Simulation summary

Ag2Te2Se in R-3m, (100) surface by r2SCAN+rVV10 -> WF 5.18 eV
Cu<sub>3</sub>CsGe<sub>4</sub>Si<sub>3</sub>S<sub>12</sub> in No. 218 by r2SCAN+rVV10 -> incompressibility 42 GPa
Ba<sub>24</sub>LiSb<sub>6</sub>I<sub>29</sub> in No. 12 by HSEsol -> bandgap calculated with spin–orbit coupling (SOC) 0.88 eV, crystal density 4.30 g/cm3, energy above the lowest-energy combination of other phases 46 meV per atom
MnHf4N5 in I4/m, neutral N vacancy by r²SCAN -> ΔM<sub>tot</sub> per vacancy 0.01 Bohr magnetons
YKCs<sub>2</sub>H<sub>6</sub> in No. 166 by an estimate of Ce³⁺'s light (r2SCAN+U ΔSCF and a learned potential's force constants) -> predicted Stokes shift ΔS of the Ce³⁺ activator 0.37 eV, estimated FWHM of each of the two Ce³⁺ emission bands at room temperature 362 meV
(100)-oriented GaRh<sub>2</sub>Sc surface in No. 225 by r²SCAN -> WF 3.67 eV
(001)-oriented AlLa<sub>12</sub>Ge<sub>8</sub>Si<sub>3</sub> surface in No. 38 by r²SCAN -> E<sub>ad</sub> (intact N<sub>2</sub>, r2SCAN) -1.75 eV
Pu<sub>6</sub>CuRb<sub>5</sub>Cl<sub>36</sub> in No. 146 by r2SCAN+U -> cell volume per atom 33.8 Å³/atom
Cs<sub>2</sub>WO<sub>3</sub>F<sub>4</sub> in No. 36 by r2SCAN+rVV10 -> formation enthalpy -2.58 eV per atom
Hf<sub>7</sub>Sc<sub>4</sub>N<sub>12</sub> in No. 12 by r²SCAN -> incompressibility 237 GPa
W<sub>3</sub>Sc<sub>2</sub>C<sub>5</sub> in No. 166 by r²SCAN -> magnetic moment 0.00 μ_B/atom
Pa2CBr in R-3m by r2SCAN+rVV10 -> G-modulus 68 GPa, Young's modulus 168 GPa
ordered Hf<sub>0.8</sub>Ti<sub>0.2</sub>N in No. 87 by r²SCAN -> incompressibility 273 GPa
(0001)-oriented PdNi surface in No. 166 by RPBE (remark: on (0001), next to Pd) -> activation barrier E<sub>a</sub> for dissociating gaseous O<sub>2</sub> on the surface, calculated with the RPBE functional 1.05 eV, RPBE transition-state energy for O<sub>2</sub> dissociation 1.05 eV, dissociative chemisorption energy of O<sub>2</sub> with fragments on neighbouring sites at the RPBE level -0.29 eV
GaAl3N4 in P63mc by r²SCAN -> VB1–VB2 splitting at the VBM 0.09 eV
TlTeO<sub>4</sub> in No. 166 by r2SCAN+rVV10 (remark: the magnetic order is undecided) -> max. atomic moment 0.09 Bohr magnetons, μ_0M_s 0.04 T, absolute value of the spin polarization at E<sub>F</sub> 73 %, ferromagnetic stabilization energy relative to the lowest competing magnetic order 3 meV per magnetic atom